First-principles data

Crystal, Case, Functional, Result
"yttrium and molybdenum co-doped Hf0.5Zr0.5O2, monoclinic P21/c polymorph, 12.5% and 6.25% of cation sites respectively", "stress-free, one quasi-random Hf13Zr13Y4Mo2O64 cell", r2SCAN+rVV10, effective coordination number of Y 6.7; mean bond length around Y 2.254 Å; effective coordination number of Hf 6.7; mean bond length around Hf 2.129 Å; effective coordination number of Zr 6.6; mean bond length around Zr 2.139 Å
tetragonal (P42/nmc) ZrO2 with Y on 3.12% of the cation sites and Cl on 1.56% of the anion sites, "stress-free, one quasi-random Zr31YO63Cl cell", r2SCAN+rVV10, effective coordination number of Y 7.6; mean bond length around Y 2.309 Å; effective coordination number of Zr 6.4; mean bond length around Zr 2.145 Å; effective coordination number of O 3.2; mean bond length around O 2.149 Å
antipolar o-ZrO2 (Pbca) with 12.5% Y cation substitution compensated by 3.12% vacancies on the O sublattice, "clamped to the polar phase's (111) plane at 0% biaxial strain, in its own lowest orientation, one quasi-random Zr28Y4O62 cell", r2SCAN+rVV10, effective coordination number of Y 6.8; mean bond length around Y 2.287 Å; effective coordination number of Zr 6.6; mean bond length around Zr 2.141 Å; effective coordination number of O 3.4; mean bond length around O 2.152 Å
"tetragonal (P42/nmc) ZrO2:Y,H with Y at a cation-site fraction of 3.12% and H at an anion-site fraction of 1.56%", "stress-free, one quasi-random Zr31YO63H cell", r2SCAN+rVV10, effective coordination number of Y 7.6; mean bond length around Y 2.272 Å; effective coordination number of Zr 6.7; mean bond length around Zr 2.155 Å; effective coordination number of O 3.4; mean bond length around O 2.158 Å
non-polar orthorhombic (Pbcn) HfO2 with Y on 6.25% of the cation sites and Mo on 3.12% of the cation sites, "stress-free, one quasi-random Hf29Y2MoO64 cell", r2SCAN+rVV10, effective coordination number of Y 5.8; mean bond length around Y 2.220 Å; effective coordination number of Hf 5.8; mean bond length around Hf 2.079 Å; effective coordination number of Mo 5.3; mean bond length around Mo 1.901 Å